| Formula | Symmetry | Theory | Result |
|---|---|---|---|
| Sc2CuGa8 | P4/mmm | r²SCAN | nearest neighbours (Cu–Ga) 2.49 Å; nearest neighbours (Ga–Ga) 2.70 Å; nearest neighbours (Sc–Ga) 2.86 Å |
| Zr₄Al | I4/m | r²SCAN | nearest neighbours (Zr–Zr) 3.01 Å; nearest neighbours (Zr–Al) 3.09 Å |
| Ni₃IrGa₄ | I4/mmm | r²SCAN | nearest neighbours (Ni–Ga) 2.46 Å; nearest neighbours (Ir–Ga) 2.58 Å |
| C₁₀H₁₆Li₄N₂O₁₀ | P-1 | r2SCAN+rVV10 | nearest neighbours (O–H) 0.97 Å; nearest neighbours (C–H) 1.09 Å; nearest neighbours (C–O) 1.25 Å; nearest neighbours (C–N) 1.46 Å; nearest neighbours (Li–O) 1.88 Å |
| ZrTa₂C₂ | Immm | r²SCAN | nearest neighbours (Ta–C) 2.17 Å; nearest neighbours (Zr–C) 2.33 Å |
| BaSr₄Co₂N₄ | P4/ncc | r²SCAN | nearest neighbours (Co–N) 1.79 Å; nearest neighbours (Sr–N) 2.59 Å; nearest neighbours (Ba–N) 2.94 Å |
| HoMg | Pm-3m | r²SCAN | nearest neighbours (Ho–Mg) 3.27 Å |
| PbCoOsO₆ | P312 | r2SCAN+U | nearest neighbours (Co–O) 1.89 Å; nearest neighbours (Os–O) 1.89 Å; nearest neighbours (Pb–O) 2.49 Å |
| Na₄La₃ScTe₈ | R-3m | r2SCAN+rVV10 | nearest neighbours (Sc–Te) 3.01 Å; nearest neighbours (La–Te) 3.20 Å; nearest neighbours (Na–Te) 3.20 Å |
| SrPt₂Ge₂ | P4/nmm | r²SCAN | nearest neighbours (Pt–Ge) 2.53 Å; nearest neighbours (Sr–Ge) 3.32 Å |
| MnRh2Zn | Fm-3m | r²SCAN | nearest neighbours (Mn–Rh) 2.60 Å; nearest neighbours (Rh–Zn) 2.60 Å |
| MgAu₄Ga | Cmmm | r²SCAN | nearest neighbours (Au–Ga) 2.78 Å; nearest neighbours (Mg–Au) 2.78 Å |
| K₂Ba(NO₂)₄ | C2/m | r²SCAN | nearest neighbours (N–O) 1.26 Å; nearest neighbours (K–O) 2.77 Å; nearest neighbours (Ba–N) 2.86 Å; nearest neighbours (Ba–O) 2.86 Å |
| ScZr₂Ru | P4mm | r²SCAN | nearest neighbours (Sc–Ru) 2.77 Å; nearest neighbours (Zr–Ru) 2.80 Å; nearest neighbours (Zr–Zr) 3.13 Å |
| KSrInCl₆ | P-31c | r2SCAN+rVV10 | nearest neighbours (In–Cl) 2.53 Å; nearest neighbours (Sr–Cl) 2.89 Å; nearest neighbours (K–Cl) 3.09 Å |
| V₁₂IrSn₃ | Pmmm | r²SCAN | nearest neighbours (V–V) 2.25 Å; nearest neighbours (V–Ir) 2.64 Å; nearest neighbours (V–Sn) 2.73 Å |
| MgIr₂Si₂ | P4/nmm | r²SCAN | nearest neighbours (Ir–Si) 2.37 Å; nearest neighbours (Mg–Si) 3.00 Å |
| AgAu2Zn | Imm2 | r²SCAN | nearest neighbours (Au–Zn) 2.75 Å; nearest neighbours (Ag–Zn) 2.80 Å |
| Ti₅WMn₄ | P4/mmm | r²SCAN | nearest neighbours (Ti–Mn) 2.66 Å; nearest neighbours (Ti–W) 2.71 Å |
| TaTe2Cl2 | C2/m | r2SCAN+rVV10 | nearest neighbours (Ta–Cl) 2.60 Å; nearest neighbours (Te–Te) 2.67 Å |
| ScMgB | P-3m1 | r²SCAN | nearest neighbours (B–B) 1.83 Å; nearest neighbours (Sc–B) 2.50 Å; nearest neighbours (Mg–Mg) 3.17 Å |
| Y₃Mg₃RhAl₂ | P-62m | r²SCAN | nearest neighbours (Mg–Rh) 2.78 Å; nearest neighbours (Mg–Al) 2.89 Å; nearest neighbours (Y–Rh) 2.97 Å |
| Yb(OH)₂Cl | Pnma | r2SCAN+rVV10 | nearest neighbours (O–H) 0.97 Å; nearest neighbours (Yb–O) 2.28 Å; nearest neighbours (H–Cl) 2.45 Å |
| RbGa₂I₈ | C2/m | r2SCAN+rVV10 | nearest neighbours (Ga–I) 2.53 Å; nearest neighbours (Rb–I) 3.71 Å |